Ti4V2C3As3 (C2/c)
functional: DFT-r2SCAN
Ti 3d orbital occupancy per atom: 2.9
centroid of the occupied Ti 3d PDOS (EF = 0): -2.69 eV
V 3d orbital occupancy per atom: 3.9
centroid of the occupied V 3d PDOS (EF = 0): -2.48 eV
C 2p orbital occupancy per atom: 3.4
centroid of the occupied C 2p PDOS (EF = 0): -3.65 eV

Pt2PTe2 (P63/mmc, hexagonal)
functional: DFT-HSE06
calculated E_gap: 0.00 eV

Ca3Cu2Zn9 (Immm, orthorhombic)
functional: DFT-r2SCAN
average QTAIM charge of Ca: 1.36 e
average QTAIM charge of Cu: -0.40 e
average QTAIM charge of Zn: -0.37 e

RuAuZn2 (P4/mmm)
functional: DFT-r2SCAN
orbital-resolved DOS at EF for Ru 4d (eV⁻¹ per Ru atom): 1.62
orbital-resolved DOS at EF for Au 5d (eV⁻¹ per Au atom): 0.064
orbital-resolved DOS at EF for Zn 3d (eV⁻¹ per Zn atom): 0.030

Ti4NbN5 (C2/m, monoclinic)
functional: DFT-r2SCAN
principal EFG component Vzz at the Nb site: 1.27 ×10²¹ V/m²
η of the EFG at Nb: 0.97
magnitude of CQ(Nb): 9.83 MHz
highest Nb NQR frequency: 1.51 MHz

Mg3Ni6Si2 (Im-3m)
functional: DFT-r2SCAN
shear modulus: 74.9 GPa
Young modulus: 184 GPa
Poisson coefficient: 0.23
density: 5.45 g/cm3
K: 112 GPa
elastic anisotropy index Aᵁ: 0.46

LiGd(CO3)2 (C2/c, monoclinic)
functional: r²SCAN shifted to the HSE06 gap
direct absorption edge (α = 1 μm⁻¹): 7.03 eV
calculated absorption onset energy minus bandgap: 0.36 eV
direct absorption edge (α = 10 μm⁻¹): 8.39 eV
α_dir(589 nm): 0.00 per μm
photovoltaic efficiency limit of a 0.5 μm film from direct optical transitions: 0.0 %

TlYHgF6 (P312)
functional: r²SCAN shifted to the HSE06 gap
direct absorption edge (α = 1 μm⁻¹): 4.43 eV
calculated absorption onset energy minus bandgap: 0.15 eV
direct absorption edge (α = 10 μm⁻¹): 4.66 eV
α_dir(589 nm): 0.00 per μm
photovoltaic efficiency limit of a 0.5 μm film from direct optical transitions: 0.0 %

CoRh2Al4 (P4/mmm, tetragonal)
functional: DFT-r2SCAN
formation energy from the elements: -0.80 eV per atom

BaPtSb (I41md)
functional: r²SCAN+rVV10
width of the hyperbolic region: 0.00 eV
average interband dielectric loss factor ε″ over the 800–2500 nm band: 17

RbHgInCl4 (P21/m)
functional: r²SCAN+rVV10
Rb 4p orbital occupancy per atom: 6.0
VBM-referenced center of mass of the occupied Rb 4p partial DOS: -9.96 eV
Hg 5d orbital occupancy per atom: 10
VBM-referenced center of mass of the occupied Hg 5d partial DOS: -4.29 eV
In 5s orbital occupancy per atom: 0.8
VBM-referenced center of mass of the occupied In 5s partial DOS: -7.30 eV

Rh2Ir2Cu (P-3m1, trigonal)
functional: DFT-r2SCAN
compression modulus: 280 GPa

Sr2Fe2F10·H2O (Cmce, orthorhombic)
functional: r²SCAN+U
average QTAIM charge of Sr: 1.75 e
average QTAIM charge of Fe: 2.14 e
average QTAIM charge of O: -1.26 e
average QTAIM charge of H: 0.67 e
average QTAIM charge of F: -0.79 e

K3AlSe3 (P21/c, monoclinic)
functional: r²SCAN+rVV10 shifted to the HSE06 gap
direct absorption edge (α = 1 μm⁻¹): 3.88 eV
calculated absorption onset energy minus bandgap: 0.36 eV
direct absorption edge (α = 10 μm⁻¹): 4.60 eV
α_dir(589 nm): 0.00 per μm
photovoltaic efficiency limit of a 0.5 μm film from direct optical transitions: 0.2 %

YPt6Cu (P4/mmm)
functional: DFT-r2SCAN
orbital-resolved DOS at EF for Y 4d (eV⁻¹ per Y atom): 0.44
orbital-resolved DOS at EF for Pt 5d (eV⁻¹ per Pt atom): 1.00
orbital-resolved DOS at EF for Cu 3d (eV⁻¹ per Cu atom): 0.37

MgZr4C3 (R-3m, rhombohedral)
functional: DFT-r2SCAN
shortest Zr–C bond length: 2.25 Å
shortest Mg–Zr bond length: 3.32 Å